| crystal | symmetry | system | method | remark | result |
|---|---|---|---|---|---|
| Al3 Ta1 | I4/mmm, #139 | vacancies created by randomly removing Ta atoms, D0_22 phase, defects on 25% of Ta sites, or 6.2 per 100 total sites, no lattice vibrations, isotropic average | LDA + Kubo-Greenwood on PBEsol geometries | not checked against measurements; the true value may be far higher, owing to localization; the host has few or slow carriers, so it may be off severalfold; spin-orbit coupling, which is left out, would probably raise it | residual resistivity 290 μΩ cm; residual resistivity per defect concentration 46 μΩ cm per % of sites |
| NiSi | Pnma | randomly placed Pt atoms on Ni sites, 3.1 per 100 lattice sites, or 6% of the Ni sites, atoms at rest, averaged over directions | LDA + Kubo-Greenwood on PBEsol geometries | not checked against measurements; the extrapolation to zero broadening is over 20% unsure | residual resistivity 6.9 μΩ cm; residual resistivity per defect concentration 2.2 μΩ cm per % of sites |
| ZrN | Fm-3m | randomly placed Cl atoms on N sites, 2.9 per 100 lattice sites, or 6% of the N sites, atoms at rest, averaged over directions | LDA + Kubo-Greenwood on PBEsol geometries | not checked against measurements | residual resistivity 16.7 μΩ cm; residual resistivity per defect concentration 5.8 μΩ cm per % of sites |
| Mo | Im-3m, #229 | nitrogen atoms inserted at random interstitial positions, N_defects/N_sites = 12.0/100, static ions, directional average | PBEsol + Kubo-Greenwood | not checked against measurements | residual resistivity 59.1 μΩ cm; residual resistivity per defect concentration 4.9 μΩ cm per % of sites |
| CuAl | C2/m | antisite disorder, long-range order parameter 0.00, where 1 is ordered and 0 random, atoms at rest, averaged over directions | PBEsol + Kubo-Greenwood | not checked against measurements; the lattice partly rebuilt itself on relaxing; a cell changed shape, which a film might not allow; not fully relaxed | residual resistivity 56.3 μΩ cm |
| C1 Ti1 | Fm-3m, #225 | randomly distributed substitutional N on C sites, concentration 12% on the carbon sublattice, 5.8 per 100 sites overall, frozen ions, orientationally averaged | LDA + Kubo-Greenwood on PBEsol geometries | not checked against measurements; over 15% unsure, as the sampled cells differ; the extrapolation to zero broadening is over 20% unsure; unreliable and perhaps mostly an artifact, as the method gives even the perfect crystal a sizable resistivity | residual resistivity 16.6 μΩ cm; residual resistivity per defect concentration 2.9 μΩ cm per % of sites |
| a-Ti72Si18N10 | - | rapidly cooled from the melt, vibrations excluded | PBEsol + Kubo-Greenwood | the same calculation in r2SCAN missed its lab check on glasses; a learned potential made the glass | residual resistivity 186 μΩ cm |
| Ta2N | P-3m1 | randomly placed O atoms on N sites, 12.1 per 100 lattice sites, or 36% of the N sites, atoms at rest, averaged over directions | LDA + Kubo-Greenwood on PBEsol geometries | not checked against measurements; the extrapolation to zero broadening is over 20% unsure; a cell changed shape, which a film might not allow | residual resistivity 18.9 μΩ cm; residual resistivity per defect concentration 1.6 μΩ cm per % of sites |
| Pd2Si | P-62m | randomly placed Pd atoms on Si sites, 12.2 per 100 lattice sites, or 37% of the Si sites, atoms at rest, averaged over directions | PBEsol + Kubo-Greenwood | not checked against measurements; part may come from the host's own distortion; the lattice partly rebuilt itself on relaxing; a cell changed shape, which a film might not allow | residual resistivity 80.7 μΩ cm; residual resistivity per defect concentration 6.6 μΩ cm per % of sites |
| Al1 Mo3 | Pm-3n, #223 | vacancies created by randomly removing Mo atoms, concentration 8% on the molybdenum sublattice, 6.2 per 100 sites overall, frozen ions, orientationally averaged | LDA + Kubo-Greenwood on PBEsol geometries | not checked against measurements | residual resistivity 151 μΩ cm; residual resistivity per defect concentration 24 μΩ cm per % of sites |
| amorphous Ir65C35 | - | melt-quenched, atoms at rest | r²SCAN + Kubo-Greenwood on PBEsol geometries | this method missed its lab check on glasses; some light atoms bonded to each other; a learned potential made the glass | residual resistivity 166 μΩ cm |
| Al3 Nb1 | I4/mmm, #139 | randomly distributed substitutional Nb on Al sites, D0_22 phase, defects on 8% of Al sites, or 6.2 per 100 total sites, no lattice vibrations, isotropic average | PBEsol + Kubo-Greenwood | not checked against measurements; the true value may be far higher, owing to localization; may be somewhat high, as the method gives the perfect crystal a resistivity too; the host has few or slow carriers, so it may be off severalfold | residual resistivity 327 μΩ cm; residual resistivity per defect concentration 52 μΩ cm per % of sites |
| a-Ta36Si54N10 | - | rapidly cooled from the melt, vibrations excluded | PBEsol + Kubo-Greenwood | the same calculation in r2SCAN missed its lab check on glasses; such Si-rich glasses come out far too low; a learned potential made the glass | residual resistivity 182 μΩ cm |
| Ru2 Si1 | Pnma, #62 | site-exchange disorder, chemical long-range order 0.74 on a scale from 0 for random to 1 for ordered, stationary atoms, mean over directions | r²SCAN + Kubo-Greenwood on PBEsol geometries | not checked against measurements | residual resistivity 185 μΩ cm |
| Ni2 Si1 | Pnma, #62 | vacancies created by randomly removing Si atoms, concentration 19% on the silicon sublattice, 6.2 per 100 sites overall, frozen ions, orientationally averaged | LDA + Kubo-Greenwood on PBEsol geometries | not checked against measurements | residual resistivity 96.3 μΩ cm; residual resistivity per defect concentration 15 μΩ cm per % of sites |
| Al1 Ru1 | Pm-3m, #221 | randomly distributed substitutional Ru on Al sites, concentration 12% on the aluminum sublattice, 6.1 per 100 sites overall, frozen ions, orientationally averaged | PBEsol + Kubo-Greenwood | not checked against measurements; run without spin, though such a defect may be magnetic | residual resistivity 53.0 μΩ cm; residual resistivity per defect concentration 8.6 μΩ cm per % of sites |